Q: What does r2SCAN+rVV10 give for a surface Mo atom (bonded to O and 10 Mo, and to O of the adsorbate; 1.1 Å below the adsorbate-free surface's top heavy atom) beside intact adsorbed iPrOH on Mo(110)-(2×1) with 0.5 ML of O in threefold hollow sites (surface concentration Γ = 0.89 nm⁻²)?
A: The length of the Mo–O bond is 2.06 angstrom, the shortest Mo-Mo bond distance is 2.59 angstrom, the max. Mo-Mo bond distance is 3.18 angstrom and the Mo–O(ads) bond length is 2.35 angstrom.